MgIrP (Pnma), neutral H interstitial, 24-atom cell
functional: r²SCAN
density of states within about 0.4 eV of the Fermi energy: 0.319 states/eV per atom

Ca3Pt4Zn7 intermetallic (P-1, no. 2)
functional: r2SCAN+SOC
density of states within about 0.4 eV of the Fermi energy: 0.366 states/eV per atom

Au2Zn3Sn2 (P63/mmc), In substituting for Sn, 1 in 12
functional: HISS
density of states within about 0.4 eV of the Fermi energy: 0.263 states/eV per atom

zirconium manganese germanide (ZrMnGe2) (P4/nmm, no. 129)
functional: PBEsol
density of states within about 0.4 eV of the Fermi energy: 0.495 states/eV per atom
degree of spin polarisation around EF: 10.94 %
maximum spin magnetic moment on a single atom: 2.070 μB

Ta5NbW6 (Immm)
functional: MS-PBEl
density of states within about 0.4 eV of the Fermi energy: 0.734 states/eV per atom

strontium aluminum oxide (Sr3AlO) (Pm-3m, no. 221)
functional: AM05
density of states within about 0.4 eV of the Fermi energy: 0.700 states/eV per atom

gold indium antimonide (Au3In3Sb) (R-3, no. 148)
functional: MS-B86bl
density of states within about 0.4 eV of the Fermi energy: 0.364 states/eV per atom

NbZn2Ga (P4/mmm)
functional: LDA (VWN)
density of states within about 0.4 eV of the Fermi energy: 0.236 states/eV per atom

Ca8Pt5Au intermetallic (I-4, no. 82)
functional: TM
density of states within about 0.4 eV of the Fermi energy: 0.400 states/eV per atom

strontium magnesium palladium germanide (Sr2MgPd3Ge4) (P-4m2, no. 115)
functional: AM05
density of states within about 0.4 eV of the Fermi energy: 0.487 states/eV per atom

scandium iridium silicide (ScIr6Si4) (P-6m2, no. 187)
functional: HSE06
density of states within about 0.4 eV of the Fermi energy: 0.212 states/eV per atom

MnFe5Co6 (C2/m), Cu substituting for Co (next to 6 Fe and 2 Mn), 1 in 12
functional: HSEsol
density of states within about 0.4 eV of the Fermi energy: 0.198 states/eV per atom
degree of spin polarisation around EF: 21.39 %
total spin magnetic moment of the cell: 57.78 μB
maximum spin magnetic moment on a single atom: 3.676 μB

Ba2MnPt3Sn4 intermetallic (P-4m2, no. 115), neutral tin-site vacancy (site 1 of 3), 30-atom simulation cell
functional: LDA
density of states within about 0.4 eV of the Fermi energy: 0.633 states/eV per atom
degree of spin polarisation around EF: -3.38 %
total spin magnetic moment of the cell: 10.54 μB
maximum spin magnetic moment on a single atom: 3.793 μB

Co2FeSi (Fm-3m), Pt substituting for Si, 1 in 8
functional: r²SCAN
remark: doubtful: two programs disagree under PBEsol
density of states within about 0.4 eV of the Fermi energy: 0.324 states/eV per atom
total spin magnetic moment of the cell: 44.38 μB

U3Bi4 intermetallic (I-43d, no. 220)
functional: SCAN+rVV10
density of states within about 0.4 eV of the Fermi energy: 2.997 states/eV per atom
degree of spin polarisation around EF: 82.65 %
maximum spin magnetic moment on a single atom: 2.284 μB
experiment: ordered moment = 2.31 μB (Th3P4 type, for U, U5-6 sites, net moment along [001])

yttrium lead carbide (Y3PbC) (Pm-3m, no. 221), antimony-on-lead substitution, on 1 of 8 sublattice sites
functional: r2SCAN+SOC
density of states within about 0.4 eV of the Fermi energy: 0.436 states/eV per atom

TiCrAl6 (P4/mmm)
functional: TM
density of states within about 0.4 eV of the Fermi energy: 0.430 states/eV per atom
degree of spin polarisation around EF: -8.92 %
maximum spin magnetic moment on a single atom: 2.152 μB

Sc3SbTe2 (C2/c)
functional: PBEsol
density of states within about 0.4 eV of the Fermi energy: 0.607 states/eV per atom

titanium chloride (TiCl3) (C2/c, no. 15)
functional: rVV10
density of states within about 0.4 eV of the Fermi energy: 0.545 states/eV per atom
degree of spin polarisation around EF: 86.97 %
maximum spin magnetic moment on a single atom: 0.804 μB

calcium copper oxide (CaCu2O3) (Pmmn, no. 59), magnesium-on-copper substitution, on 1 of 16 sublattice sites
functional: BEEF-vdW
density of states within about 0.4 eV of the Fermi energy: 0.299 states/eV per atom

SrLaTi2O6 (I-42m), neutral La vacancy, 40-atom cell
functional: PBEsol
remark: doubtful: the average over energy may be far from the value at the Fermi level itself, and can even change the other way
density of states within about 0.4 eV of the Fermi energy: 0.171 states/eV per atom

Ca2Ag7Al3 intermetallic (P2/m, no. 10), neutral silver on the aluminum site (next to 7 Ag and 1 Al), 24-atom simulation cell
functional: PBEsol
density of states within about 0.4 eV of the Fermi energy: 0.409 states/eV per atom

MoFe2Co2 (P-1)
functional: PBEsol
density of states within about 0.4 eV of the Fermi energy: 1.086 states/eV per atom
degree of spin polarisation around EF: -36.86 %
Voigt–Reuss–Hill shear modulus: 84.56 GPa
polycrystalline Young's modulus (Hill): 226.5 GPa
maximum spin magnetic moment on a single atom: 2.271 μB
Poisson's ratio (Voigt–Reuss–Hill average): 0.339

V2CSi (P63/mmc), neutral Si vacancy, 32-atom cell
functional: PBEsol
density of states within about 0.4 eV of the Fermi energy: 0.595 states/eV per atom